IrFe₈Nb₃ [#156], recoil-free γ-ray resonance absorption by iridium-193 / r²SCAN / ΔEQ(Ir): -0.26 mm/s / iridium electric field gradient (Vzz): -1.71 ×10²¹ V/m² / (Vxx − Vyy)/Vzz at the Ir site: 0.00
MgNH (magnesium imide) [#175], Mn-on-Mg substitution (MnMg), site 6j at 0.07 0.43 0, in equilibrium with the phases into which the crystal would decompose / r2SCAN with HSE06 band edges / formation energy with the Fermi level at midgap: 1.10 eV
amorphous Si₀.₄₂₈₆N₀.₅₇₁₄, Ca in an interstitial position (Caᵢ), mean over sites, Fermi level at the valence band's top, against fcc Ca / r²SCAN (remark: the same calculation in HSE06 failed its lab check in oxides; a learned potential made the glass) / ΔHf of the defect, charge state 0: -0.36 eV
1L-BiTeBr/1L-BiOBr / r2SCAN+rVV10 / interfacial dipole shift: 0.015 eV
Bi₄GeTe₆S [#164] / r2SCAN+rVV10 and r2SCAN / polaronic electron mass: 0.38 m0
interface between Bi(0001) and MgO(001) / r2SCAN+rVV10 / interlayer distance at the interface: 3.25 Å
AgCaO₂ [#67] / r²SCAN / ε′(633 nm): -0.74
orthorhombic scandium tungstate, Cl-on-O substitution (ClO), site 8d at 0.17 0.36 0.2 / r2SCAN with HSE06 band edges / Ec − ε(0/−1): 0.49 eV